[r²SCAN+rVV10] GaN(10-10), with one F on each top Ga and one H on each top N, O atom (in Cl2MoO2; bonded to Mo) of reacted MoO2Cl2 (turned into Cl2FMoO2 (with F from the slab, on F and Ga)), coverage 1.01 per nm² (remark: other products may be lower): length of the O–Mo bond = 1.65 Å, z − z(top heavy atom of the adsorbate-free surface) = 2.8 Å